Calculated properties

DFT-PBE gives La<sub>2</sub>Ir<sub>2</sub>I (P6<sub>3</sub>/mmc) a theoretical density of 8.940 g/cm³, a mean nearest-neighbour distance of 2.983 Å, a lattice constant a of 4.368 Å, a lattice parameter c of 17.74 Å and an average distance from the Ir site to its 3 nearest neighbors of 2.522 Å.
DFT-r2SCAN gives Na<sub>5</sub>Sr<sub>2</sub>Bi<sub>3</sub> (I4/mmm) a theoretical density of 4.358 g/cm³, a mean nearest-neighbour distance of 3.343 Å, a lattice constant a of 5.506 Å, a lattice parameter c of 23.05 Å and a mean first-shell distance at the Na site of 3.581 Å.
rev-vdW-DF2 predicts that ordered WNbSe<sub>1.5</sub>Te<sub>2.5</sub> (P3m1) has a theoretical density of 8.152 g/cm³, a mean nearest-neighbour distance of 2.675 Å, a lattice constant a of 3.518 Å, a lattice parameter c of 27.15 Å and an average distance from the Nb site to its 6 nearest neighbors of 2.700 Å.
PBE+D3(BJ) gives AlBNSb (P-6m2) a theoretical density of 3.765 g/cm³, a mean nearest-neighbour distance of 2.004 Å, a lattice constant a of 3.470 Å, a lattice parameter c of 7.338 Å and an average distance from the Sb site to its 3 nearest neighbors of 2.004 Å.
PBE+D3(BJ) gives SnTaS2Se2 (P3m1) a theoretical density of 6.734 g/cm³, a mean nearest-neighbour distance of 2.584 Å, a lattice constant a of 3.499 Å, a lattice parameter c of 12.14 Å and an average distance from the Ta site to its 6 nearest neighbors of 2.563 Å.
DFT-PBEsol predicts that HfCrN2 (P4/mmm) has a theoretical density of 10.46 g/cm³, a mean nearest-neighbour distance of 2.160 Å, a lattice constant a of 3.083 Å, a lattice parameter c of 4.320 Å and an average distance from the Hf site to its 6 nearest neighbors of 2.173 Å.
DFT-PBE predicts that PtNi<sub>3</sub> (Pmmm) has a theoretical density of 12.60 g/cm³, a mean nearest-neighbour distance of 2.508 Å, a lattice constant a of 2.641 Å, a lattice parameter b of 3.574 Å, a lattice parameter c of 5.182 Å and an average distance from the Pt site to its 12 nearest neighbors of 2.611 Å.
DFT-PBEsol gives Li<sub>2</sub>BiNbO<sub>6</sub> (R3) a theoretical density of 5.800 g/cm³, a mean nearest-neighbour distance of 2.015 Å, a lattice constant a of 5.346 Å, a lattice parameter c of 14.29 Å and an average distance from the Bi site to its 6 nearest neighbors of 2.134 Å.